{"compound": "SmNi2Ge2", "space_group": "I4/mmm", "method": "r2SCAN", "wavelength (dip in reflectance) [nm]": 580, "reflectance (dip in reflectance) [%]": 36}
{"compound": "Ti5Rh4Zn", "space_group": "P4/mmm", "method": "r2SCAN", "wavelength (dip in reflectance) [nm]": 520, "reflectance (dip in reflectance) [%]": 41}
{"compound": "MgAg2Sb", "space_group": "I4/mmm", "method": "r2SCAN", "wavelength (dip in reflectance) [nm]": 500, "reflectance (dip in reflectance) [%]": 51}
{"compound": "DyMn2Si2", "space_group": "I4/mmm", "method": "r2SCAN", "wavelength (dip in reflectance) [nm]": 510, "reflectance (dip in reflectance) [%]": 44}
{"compound": "LaPtSnH2", "space_group": "P6_3/mmc", "method": "r2SCAN", "wavelength (dip in reflectance) [nm]": 710, "reflectance (dip in reflectance) [%]": 34}
{"compound": "Sc5Rh4Pt", "space_group": "P4/mmm", "method": "r2SCAN", "wavelength (dip in reflectance) [nm]": 430, "reflectance (dip in reflectance) [%]": 27}
{"compound": "LaZn9In2", "space_group": "R-3m", "method": "r2SCAN", "wavelength (dip in reflectance) [nm]": 420, "reflectance (dip in reflectance) [%]": 72}
{"compound": "Y3AgAl3Si2", "space_group": "P-62m", "method": "r2SCAN", "wavelength (dip in reflectance) [nm]": 510, "reflectance (dip in reflectance) [%]": 50}
{"compound": "CaNiAl3", "space_group": "I4mm", "method": "r2SCAN", "wavelength (dip in reflectance) [nm]": 540, "reflectance (dip in reflectance) [%]": 49}
{"compound": "HoPd2Sn", "space_group": "Fm-3m", "method": "r2SCAN", "wavelength (dip in reflectance) [nm]": 440, "reflectance (dip in reflectance) [%]": 23}
{"compound": "Sc2TiRu2", "space_group": "Cmmm", "method": "r2SCAN", "wavelength (dip in reflectance) [nm]": 460, "reflectance (dip in reflectance) [%]": 49}
{"compound": "PuZnPN", "space_group": "R-3m", "method": "r2SCAN", "wavelength (dip in reflectance) [nm]": 580, "reflectance (dip in reflectance) [%]": 27}
{"compound": "PtRhTe3", "space_group": "R-3m", "method": "r2SCAN+rVV10", "wavelength (dip in reflectance) [nm]": 690, "reflectance (dip in reflectance) [%]": 54}
{"compound": "La3Ga2Si2", "space_group": "C2/m", "method": "r2SCAN", "wavelength (dip in reflectance) [nm]": 420, "reflectance (dip in reflectance) [%]": 48}
{"compound": "Sc2Pt4Al3", "space_group": "Cmce", "method": "r2SCAN", "wavelength (dip in reflectance) [nm]": 430, "reflectance (dip in reflectance) [%]": 41}
{"compound": "Ce2Ni3Os", "space_group": "R-3m", "method": "r2SCAN", "wavelength (dip in reflectance) [nm]": 410, "reflectance (dip in reflectance) [%]": 56}